Q: What does r²SCAN with HSE06 band edges give for Sn on C's site in C [Fd-3m] (remark: a further charge may be stable)?
A: The only stable charge is 0.00 e.

Task: estimate the r²SCAN with HSE06 band edges result for Pb-site Mg (MgPb) in tetragonal perovskite lead titanate.
Answer: only stable charge 0.00 e

Task: estimate the r²SCAN+rVV10 with HSE06 band edges result for Ni in an interstitial position (Niᵢ) in alpha-germanium telluride (remark: a lower state may be missing; this method missed its lab check).
Answer: only stable charge 0.00 e

Task: estimate the DD-RSH-CAM result for Pt in an interstitial position (Ptᵢ) in ordered Ge₀.₂₅Si₀.₇₅ [P-4m2] (an ordered alloy) (remark: a lower state may be missing; a further charge may be stable; this method missed its lab check).
Answer: only stable charge 0.00 e

Q: What does HSE give for Al-site Ga (GaAl) in ordered In₀.₁₂₅Al₀.₈₇₅N [Cm] (an ordered alloy, on the 2a site with 4 N neighbours at a mean 1.91 Å)?
A: The only stable charge is 0.00 e.

Q: What does HSE give for Bi on As's site in zinc-blende GaAs [F-43m]?
A: The only stable charge is 0.00 e.

Task: estimate the r²SCAN with HSE06 band edges result for As-site Bi (BiAs) in CuAu-ordered Ga₀.₅Al₀.₅As [P-4m2] (an ordered alloy).
Answer: only stable charge 0.00 e

Q: What does DD-RSH-CAM give for S on Se's site in γ-InSe [R3m] (on the 3a site with 3 In neighbours at a mean 2.65 Å)?
A: The only stable charge is 0.00 e.

Q: What does r²SCAN+rVV10 with HSE06 band edges give for As-site Bi (BiAs) in zinc-blende indium arsenide [F-43m] (remark: this method missed its lab check)?
A: The only stable charge is 0.00 e.

Q: What does DD-RSH-CAM give for substitutional Ru (RuSi) in silicon-I (remark: a further charge may be stable)?
A: The only stable charge is 0.00 e.

Task: estimate the DD-RSH-CAM result for In-site B (BIn) in ordered In₀.₇₅Al₀.₂₅As [P-43m] (an ordered alloy).
Answer: only stable charge 0.00 e

Task: estimate the r²SCAN with HSE06 band edges result for Ar in an interstitial position (Arᵢ) in zinc-blende Ge₀.₅Si₀.₅ [F-43m] (remark: a lower state may be missing).
Answer: only stable charge 0.00 e

Q: What does r²SCAN with HSE06 band edges give for Na in an interstitial position (Naᵢ) in trigonal lithium niobate (remark: a lower state may be missing; the guest may have taken a host atom's site; a further charge may be stable)?
A: The only stable charge is 1 e.

Q: What does HSE give for Ga-site Gd (GdGa) in indium gallium zinc oxide [R3m] (remark: a further charge may be stable)?
A: The only stable charge is 0.00 e.

Q: What does r²SCAN with HSE06 band edges give for Li in an interstitial position (Liᵢ) in α-tellurium dioxide [P4₁2₁2] (remark: the carriers may be the host's own; a lower state may be missing; a further charge may be stable)?
A: The only stable charge is 1 e.

Task: estimate the r²SCAN with HSE06 band edges result for O-site Cl (ClO) in ceria (CeO₂) (remark: a further charge may be stable; this method missed its lab check).
Answer: only stable charge 1 e

Q: What does DD-RSH-CAM give for As-site P (PAs) in zinc-blende boron arsenide?
A: The only stable charge is 0.00 e.

Q: What does r²SCAN with HSE06 band edges give for In on Ga's site in wurtzite GaN [P63mc]?
A: The only stable charge is 0.00 e.

Task: estimate the HSE result for Sb-site P (PSb) in zinc-blende gallium antimonide [F-43m].
Answer: only stable charge 0.00 e

Task: estimate the r²SCAN+rVV10 with HSE06 band edges result for Sb-site Al (AlSb) in α-antimony telluride (remark: a further charge may be stable; this method missed its lab check).
Answer: only stable charge 0.00 e

Task: estimate the DD-RSH-CAM result for interstitial O in 3C-SiC [F-43m] (remark: a further charge may be stable; a lower state may be missing; this method missed its lab check).
Answer: only stable charge 0.00 e

Task: estimate the r²SCAN+rVV10 with HSE06 band edges result for La on Bi's site in BiSbTe3 [P2/m] (an ordered alloy) (remark: this method missed its lab check).
Answer: only stable charge 0.00 e

Task: estimate the HSE result for P-site N (NP) in cubic boron phosphide.
Answer: only stable charge 0.00 e

Task: estimate the DD-RSH-CAM result for substitutional C (CGe) in diamond-cubic germanium (remark: this method missed its lab check).
Answer: only stable charge 0.00 e